Calculated properties

According to DFT-r2SCAN, a Ga atom (bonded to 6 O; to 5 O without the defect; 3.98 Å from the defect) at an O vacancy with one H 2.3 Å away (charge -1; as H on metal; the missing O was bonded to 3 Ga; the metals nearest to the vacant site are Ga at 1.0 Å, Ga at 1.7 Å, Ga at 3.0 Å, Ga at 3.5 Å and Ga at 3.6 Å) in amorphous Ga₂O₃ (remark: not checked against measurements; a learned potential made the glass; metals trap two of the electrons; includes a lasting rearrangement of the glass; without the cell's charged background, about 0.2 eV higher per unit of positive charge; with the core hole its sign may differ) has a Ga 1s BE shift (initial state only) vs. mean Ga BE of the defect-free film of -0.99 eV and a ΔEB(Ga 1s, initial state) with respect to the same site in the defect-free cell of -0.79 eV.
According to DFT-r2SCAN, a Ga atom (bonded to 4 O; 3.52 Å from the defect) at an O vacancy holding two H (charge 0; as two H on metals; the missing O was bonded to 2 In and 1 Ga; nearest metals Ga at 1.9 Å, Ga at 2.7 Å, In at 2.9 Å, Ga at 3.2 Å and In at 3.3 Å) in amorphous In-Ga oxide (In:Ga = 1:2) (remark: not checked against measurements; a learned potential made the glass; with the core hole its sign may differ) has a Ga 1s BE shift (initial state only) vs. mean Ga BE of the defect-free film of 0.04 eV and a ΔEB(Ga 1s, initial state) with respect to the same site in the defect-free cell of -0.21 eV.
At the DFT-r2SCAN level, a Ga atom (bonded to 4 O; 2.93 Å from the defect) at an O vacancy (charge 0; the missing O was bonded to 3 Ga; nearest metals Ga at 1.5 Å, Ga at 1.7 Å, Ga at 2.9 Å, Ga at 3.0 Å and Zn at 3.5 Å) in gallium zinc oxide (amorphous, 5 Ga per 1 Zn) (remark: not checked against measurements; a learned potential made the glass; with the core hole its sign may differ) shows a Ga 1s BE shift (initial state only) vs. mean Ga BE of the defect-free film of 0.12 eV and a ΔEB(Ga 1s, initial state) with respect to the same site in the defect-free cell of 0.00 eV.
According to DFT-r2SCAN, a Ga atom (bonded to 4 O; 3.60 Å from the defect) at interstitial H (charge +1; as a hydroxyl; nearest metals Ga at 2.4 Å, Ga at 2.5 Å, Ga at 2.7 Å, Ga at 2.7 Å and In at 3.5 Å) in indium gallium oxide (amorphous, 1 In per 5 Ga) (remark: not checked against measurements; a learned potential made the glass; includes a lasting rearrangement of the glass; without the cell's charged background, about 0.2 eV higher per unit of positive charge; with the core hole its sign may differ) has a Ga 1s BE shift (initial state only) vs. mean Ga BE of the defect-free film of 0.41 eV and a ΔEB(Ga 1s, initial state) with respect to the same site in the defect-free cell of 0.13 eV.